Crystal; System; Functional; Remark; Result
reaction Ir(EtCp)(cod)* + O* → Ir(EtCp)* + cyclo[CH(O)CH2CH2CHCHCH2CH2CH]* on Ir(100); cod: 1,5-cyclooctadiene; harmonic transition-state theory on optB88-vdW//rev-vdW-DF2; "the same calculation in rev-vdW-DF2 missed its lab check on barriers; the path may rise further; only an estimate, as no saddle converged"; "log10 of the forward rate constant in s⁻¹ (200 °C, per site at unit coverages) 5.5; log10 of the forward rate constant in s⁻¹ (300 °C, per site at unit coverages) 6.6; log10 of the forward rate constant in s⁻¹ (400 °C, per site at unit coverages) 7.4; log10 of the backward rate constant in s⁻¹ (300 °C, per site at unit coverages) -17.3"
the reaction Ru(Me-amd)2(CO)2* → Ru(Me-amd)2(CO)* + CO* on Ru(10-15) precovered with 5.9 O per nm²; 1.69 nm² cell, Me-amd: N,N'-dimethylacetamidinate; harmonic transition-state theory on r2SCAN+rVV10//rev-vdW-DF2; "the same calculation in rev-vdW-DF2 missed its lab check on clean surfaces' barriers; the layer rearranges into a higher form than its reference, and a lower one may exist; the search may have missed a lower arrangement of the layer; only an estimate, as no saddle converged; may be too fast, as any rise to the separated fragments isn't counted"; "log10 of the forward rate constant in s⁻¹ (200 °C) 3.8; log10 of the forward rate constant in s⁻¹ (300 °C) 5.4; log10 of the forward rate constant in s⁻¹ (400 °C) 6.6; log10 of the reaction probability per collision from the gas (300 °C, if the layer doesn't block it) 0.0"
the reaction (CH3)3CNH2* → CH3C(CH2)(CH3)NH2* + H* on Rh(111) precovered with 1.3 hfac per nm²; 1.57 nm² cell, hfac: hexafluoroacetylacetonate; harmonic transition-state theory on optB88-vdW//rev-vdW-DF2; "the same calculation in rev-vdW-DF2 missed its lab check on clean surfaces' barriers; may be too fast, as any rise to the separated fragments isn't counted"; "log10 of the forward rate constant in s⁻¹ (200 °C) 6.5; log10 of the forward rate constant in s⁻¹ (300 °C) 7.7; log10 of the forward rate constant in s⁻¹ (400 °C) 8.5"
elementary step MoO₂Cl₂* → MoO₂Cl* + Cl* on C₂H₅-covered Mo(110) with 3.6 preadsorbed C₂H₅ per nm²; 1.12 nm² cell; harmonic transition-state theory on rev-vdW-DF2; "this method missed its lab check on clean surfaces' barriers; the layer rearranges into a higher form than its reference, and a lower one may exist; it may split as it lands; no saddle, and the path may rise further; may be too fast, as any rise to the separated fragments isn't counted"; "log10 of the forward rate constant in s⁻¹ (200 °C) 9.9; log10 of the forward rate constant in s⁻¹ (300 °C) 10.5; log10 of the forward rate constant in s⁻¹ (400 °C) 10.8"